Task: estimate the r2SCAN+rVV10 result for the band of the O-H stretch of OH bonded to Hf (2 modes per cell) at the reacting site before the step O-Hf(NEtMe)(OH)2* + H2O → O-Hf(OH)3* + HNEtMe (earlier: Hf(NEtMe)4 binds at O-H and loses NEtMe as HNEtMe, then H2O replaces the grafted group's NEtMe with OH, releasing HNEtMe (twice)) on α-cristobalite SiO2(101) with 4.9 single silanols per nm² (1.6 nm² cell) (remark: not checked against measurements).
Answer: IR intensity per cell with the field normal to the surface 14 km/mol

Q: What does r2SCAN+rVV10 give for the band of the Si-N stretch of NH2 bonded to Si (mixed with the motion of the slab's own bonds; 6 modes per cell) at the reacting site before the step N-MoF5* + N2H4 → N-MoF4(NHNH2)* + HF (earlier: MoF6 binds at N-H and loses F as HF; one surface proton had also moved) on β-Si3N4(0001) with NH2 and NH coverages of 6.0 and 6.0 nm⁻² (1.5 nm² per periodic cell) (remark: not checked against measurements; less sure, as it couples to atoms that were held)?
A: The IR intensity per cell with the field normal to the surface is 79 km/mol.

Q: What does rev-vdW-DF2 give for the band of the rock of CH3 bonded to N (the 2nd highest in wavenumber of 3 such; one mode per cell) at the reacting site before the step SiMe3* → SiMe2* + Me* (earlier: SiMe3(NMe2) dissociates at its bond to NMe2) on bare Ru(0001) (1.0 nm² cell) (remark: not checked against measurements)?
A: The IR intensity per cell with the field normal to the surface is 0.0 km/mol.

Q: What does PBEsol give for the band of the bend of GeH bonded to Ge and two Si (mixed with the wag of AsH2 bonded to Ge; 2 modes per cell) at the reacting site after the step AsH3(g) → AsH2* + H* (at two bonded surface atoms (bare Ge and bare Ge)) on (110)-oriented silicon with hydrogen surface termination outside the reaction site (1.3 nm² per periodic cell) (remark: not checked against measurements; the product may have lower forms; rough, from few k-points)?
A: The IR band intensity per simulation cell (sum over both field directions parallel to the surface) is 380 km/mol.

Q: What does PBEsol give for the band of the antisymmetric Al-C stretch of CH2 bonded to Al and C (mixed with the bend of OH bonded to Al and Hf; one mode per cell) at the reacting site after the step O-H* + AlEt3 → O-AlEt2* + C2H6 on hydroxylated (-111)-oriented monoclinic HfO2 surface with 2.3 × 10¹⁴ terminal and 2.3 × 10¹⁴ bridging OH per cm² (1.3 nm² per periodic cell) (remark: not checked against measurements; the product may have lower forms)?
A: The IR intensity per cell with the field normal to the surface is 8.3 km/mol.

Task: estimate the PBEsol result for the band of the torsion of OH bonded to Ga (mixed with the bend of OH bonded to In and Zr; 2 modes per cell) at the reacting site after the step O-ZrCl3* + H2O → O-ZrCl2(OH)* + HCl (earlier: ZrCl4 binds at O-H and loses Cl as HCl) on amorphous InGaZnO4 with 6.9 OH per nm² (1.2 nm² cell) (remark: not checked against measurements; one small patch, and a learned potential made the glass; other bonds also changed, which the equation doesn't show; the product may have lower forms; rough, from few k-points).
Answer: IR band intensity per simulation cell (sum over both field directions parallel to the surface) 180 km/mol